crystal, space group, system, functional, remark, result
Co, P63/mmc, "free-standing 0.79 nm thick (0001) film, 4 atomic layers, with 9.6 Cl atoms/nm² adsorbed in an ordered layer on the top face, 300 K, current along [1-100]", RPBE on rescaled PBEsol geometries, not checked against measurements; a lower magnetic state may have been missed; the adsorbed atoms are so close that they probably repel and overlap, "conductance per unit width in the ballistic limit 11.1 G₀/nm; area-normalized ballistic conductance 1.06 ×10¹⁵ S/m²; (G_bal/A)/(G_bal/A)_bulk 1.02; relative conductivity σ/σ_bulk (constant-τ approximation, same τ for both) 1.04; majority-spin fraction of the ballistic conductance 49 %; fraction of the adsorbate-free film's ballistic conductance along the same lattice direction 0.980"
reaction Ru(EtCp)* → Ru* + (EtCp)* on Ru(10-15), -, -, harmonic transition-state theory on RPBE//rev-vdW-DF2, "an adsorbate's ring lies on the surface, and has nearly left its metal", log10 k_fwd (s⁻¹) at 200 °C -0.2; log10 k_fwd (s⁻¹) at 300 °C 2.1; log10 k_fwd (s⁻¹) at 400 °C 3.7
Ta2AlC, No. 194, Ti-on-Ta substitution (TiTa), optB86b-vdW on r2SCAN geometries, not checked against measurements, solution energy of Ti relative to bulk Ti and bulk Ta -0.70 eV
SiH3SiH2 on Ni/Si-terminated NiSi(111) with 1.9 dmap nm⁻² preadsorbed, -, "1.54 nm² cell, dmap: 1-dimethylamino-2-propoxide", RPBE//rev-vdW-DF2, the same calculation in rev-vdW-DF2 missed its lab check on clean surfaces; the layer has a lower arrangement that the search missed; the clean surface's cell may differ in width, adsorption energy relative to that on the clean surface (positive = destabilized) 0.20 eV
polar orthorhombic (Pca21) Hf0.5Zr0.5O2 with Al on 6.25% of the cation sites and Cl on 3.12% of the anion sites, -, "stress-free, one quasi-random Hf15Zr15Al2O62Cl2 cell, single domain, axis 1 the long one and 3 along the polarization as counted from fluorite", r2SCAN+rVV10, "not checked against measurements; uncertain, as one strain is very soft", d33 piezoelectric coefficient -2.9 pm/V; d31 piezoelectric coefficient -7.4 pm/V; d32 piezoelectric coefficient -2.4 pm/V; d15 piezoelectric coefficient -7.1 pm/V; d24 piezoelectric coefficient 5.3 pm/V
β-gallium(III) oxide, -, "complex formed by a N-on-O substitution and a Li-on-Ga substitution (NO–LiGa), charge 0, spin 1/2, on the O site with 3 Ga at a mean 1.91 Å and the Ga site with 6 O at a mean 2.00 Å, about C1 symmetry, nucleus: Ga with 5 O at 1.94 to 2.03 Å and 1 N at 2.11 Å, 2.11 Å from the atom with the most spin", DFT-HSE06, -, nuclear quadrupole coupling constant (NQCC) of gallium-69 13.4 MHz; EFG asymmetry parameter η 0.81; local spin population from Voronoi analysis -0.002 electrons; integrated s spin density inside the atomic PAW sphere -0.003 electrons; PAW-sphere p spin population of the atom -0.004 electrons; N_d↑ − N_d↓ in the atom's PAW sphere 0.002 electrons
clean SrO-terminated (001) surface of tetragonal SrTiO3, -, "etch step SF4(g) → F (on 2 Sr) + F (on 3 Sr and 1 Ti) + SF2 (on 2 O and 2 Sr), with the surface's Ti-O, Sr-O and Sr-O parted (SF4 breaking its S-F bond), periodic surface cell, 1.21 nm² in area", ωB97M-V//r2SCAN+rVV10, not checked against measurements, reaction energy relative to the separated reactants -4.74 eV
one adsorbed W atom on a (100)-oriented Cu substrate compressed by 3% along both in-plane directions, -, -, transition-state theory on r2SCAN+rVV10, "not checked against measurements; the adatom is metastable, as it's lower once it enters or rearranges the surface; functionals disagree on its spin; the prefactor is assumed, and may be tenfold off", exchange rate per path with a surface atom at 25 °C 0.61 s⁻¹; exchange rate per path with a surface atom at 100 °C 210 s⁻¹; exchange rate per path with a surface atom at 250 °C 160000 s⁻¹; exchange rate per path with a surface atom at 400 °C 6.3e+06 s⁻¹
"NH2/NH-terminated β-Si3N4(0001) (6.0 NH2 nm⁻², 6.0 NH nm⁻²)", -, "band of the scissor of NH2 bonded to Si (the higher in wavenumber of 2 such; one mode per cell) at the reacting site after the step Ru(chd)(CO)3 → Ru(chd)(CO)2* + CO (chd = 1,3-cyclohexadiene), computational cell 1.5 nm² in area", rev-vdW-DF2, such values missed their lab check in r2SCAN+rVV10; the product may have lower forms, vibrational frequency in the harmonic approximation 1523 cm⁻¹
interphase-boundary diffusion of B along the coincidence-matched Rh(111)/Ti(0001) interface, -, "near-coincidence match 16:13, rotated through 13.9°, Ti layer strained in plane by 1.6% and 1.6%", DFT-r2SCAN, this method missed its lab check; an idealized interface, migration activation energy E_m of the B interstitial along [-101] 1.56 eV; migration activation energy E_m of the B interstitial along [1-21] 1.56 eV
"Ge–Si bond scission in aqueous GeH2(OH)-SiH3, a molecular model of SiGe, by H2O with the aid of NH3", -, "3 more waters included explicitly, 1 mol dm⁻³ etchant, proceeds directly with no adduct", r2SCAN-D4/SMD//B3LYP-D4, this method missed its lab check; the change with temperature is unreliable; ωB97M-V's barriers for Ge and SiGe are far above those from measured etch rates, lg(k/s⁻¹) per bond from Eyring theory at 80 °C and c(etchant) = 1 mol/L -6.7
α-aluminum oxide, No. 167, "complex formed by a missing Al atom and an Y-on-Al substitution (VAl–YAl), net charge -3 e", DFT-r2SCAN, "such values missed their lab check, which had only other elements", "defect-induced change in the 2p binding energy of one aluminum atom 0.9 Å from the center of the defect (initial-state model, relative to the perfect crystal) -1.11 eV; defect-induced change in the 2p binding energy of one aluminum atom 3.9 Å from the center of the defect (initial-state model, relative to the perfect crystal) -1.63 eV; defect-induced change in the 2p binding energy of one aluminum atom 5.0 Å from the center of the defect (initial-state model, relative to the perfect crystal) -1.61 eV"
"hydroxylated monoclinic HfO2(-111) slab carrying 2.3 terminal OH groups, 2.3 bridging OH groups and 2.3 H2O molecules per square nanometer of surface", -, "Si atom (in Cl4Si2; bonded to Cl and Si, and to 2 O of the surface) of reacted Si2Cl6 (split into Cl4Si2 (on O) and 2 × Cl (on Hf)), coverage = 0.76/nm2", r2SCAN on r2SCAN+rVV10 geometries, other products may be lower, "atoms-in-molecules (AIM) charge on Si in the ground state 2.42 e; Bader atomic charge q(Si) in the core-hole final state, hole charge counted 1.80 e; number of electrons gained by the adsorbate on core-hole formation from Bader analysis, which overestimates the charge transfer 0.42"
Si(100)(2×1) with two H atoms per dimer (one on each Si), -, "etch step (*Si)2(*SiH)Si• + CHF3(g) → (*Si)2(*SiH)SiF + CHF2(g) (the dangling bond taking F from CHF3), simulation box with 1.18 nm² in-plane area", HSE06-D3(BJ)//r2SCAN+rVV10 with a ωB97M-V cluster correction, not checked against measurements, energy change on adsorption of the intact reactant (negative if bound) -0.15 eV; E(separated products) − E(separated reactants) -0.32 eV; E(adsorbed products) − E(separated reactants) -0.49 eV; energy required to desorb the volatile reaction product 0.17 eV
Nb4N3, No. 139, "dissolved Zn, chemical potentials bounded by the elemental phases or spontaneous vacancy formation, competing compounds not considered", PBEsol on r2SCAN geometries, the same calculation in r2SCAN missed its lab check, "activation energy for Nb-vacancy-mediated diffusion at equilibrium under Nb-rich conditions, referenced to the most stable site 5.48 eV; Q (V_Nb mechanism, equilibrium, N-rich, from the most stable site) 3.44 eV"
otherwise H-covered InN(0001), -, "reaction GaCH3(g) + NH2* → NH(GaH(CH3))* (insertion in a surface bond) at a surface In atom, H on three top atoms in four, a neighbouring In bears H, 1.30 nm² cell", r2SCAN+rVV10, not checked against measurements; its electronic state is in doubt; the path was followed in a higher electronic state; the surface has already gained unpaired spins; the surface rearranged as it relaxed, "energy of adsorption before reaction, with negative values for bound states -2.64 eV"
amorphous In-Ga-Zn-O (In:Ga:Zn = 2:3:1), -, "O atom (bonded to 4 In at 2.11 to 2.32 Å), non-defective cell, melt-quench realization 5", HSE06 on r2SCAN geometries, such values missed their lab check; a learned potential made the glass, oxygen-17 quadrupolar coupling C_Q 4.62 MHz
H-decorated O vacancy near the interface of amorphous Al2O3 on amorphous SiO2, -, 2.6 Å from interface 1 on the amorphous Al2O3 side, DFT-r2SCAN, one site in one model; the glass itself may hold the carrier; includes a wider rearrangement of the stack; an unsure charge correction; the same calculation in HSE06 missed its lab check, Fermi level above the amorphous Al2O3 VBM at which charge states +1 and -1 have equal formation energy 3.80 eV
"Al on the Hf sublattice at the 180° domain boundary on (010) in polar orthorhombic HfO2 (Pca2_1, No. 29)", -, "in-register polar layers, tetragonal pattern unchanged, biaxial strain -2% in the plane normal to the polar axis, defect charge -1, non-polar parent-cell position (0, 0, 0), 1 defect/52 Å² of wall", LDA on r2SCAN+rVV10 geometries, "not checked against measurements; uncorrected for its images' field, which can attract the wall", energy difference between the two domains (absolute value) 0.000 eV
Pd2Si (palladium silicide), No. 189, "Ni-on-Si substitution (NiSi), lowest-energy inequivalent site", PBEsol on r2SCAN geometries, not checked against measurements, solution energy of Ni relative to bulk Ni and bulk Si 2.55 eV
α-quartz silicon dioxide, No. 154, "complex formed by a S-on-O substitution and a P-on-Si substitution (SO–PSi), lowest-energy structure taken separately for each charge", DD-r2SCAN, not checked against measurements, "charge-state transition level (+1/-1) referenced to the VBM 7.51 eV; pressure coefficient of the (+1/-1) transition level relative to the valence band maximum 93 meV/GPa; pressure coefficient of the (+1/-1) transition level relative to the conduction band, as depth below the CBM 36 meV/GPa"
LaF3(0001), -, "ligand transfer F* + NbCl5 → Cl* + NbFCl4, which hands Cl to a top La atom (originally bonded to 9 F), 1.33 nm² cell", rev-vdW-DF2//r2SCAN+rVV10, not checked against measurements, "relative energy of the most stable bound configuration found, referenced to the separated reactants -1.84 eV; E(separated products) − E(most strongly bound state found) 1.52 eV"
Ni2Al3, No. 164, Au-on-Ni substitution (AuNi), DFT-r2SCAN, not checked against measurements, solution energy of Au relative to bulk Au and bulk Ni 0.72 eV
clean (001)-oriented slab of monoclinic WO3, -, "etch step SF4(g) → F (on 1 W) + SF3 (on 1 O) (SF4 breaking its S-F bond), periodic surface cell, 1.08 nm² in area", transition-state theory on RPBE//r2SCAN+rVV10, not checked against measurements; a higher saddle may lie on the way, "log10 of the rate of passing over the activation barrier in s⁻¹ per available site, gas reactant at 1 Torr, 25 °C -26.3; log10 of the rate of passing over the activation barrier in s⁻¹ per available site, gas reactant at 1 Torr, 250 °C -15.0; log10 of the rate of passing over the activation barrier in s⁻¹ per available site, gas reactant at 1 Torr, 600 °C -8.7"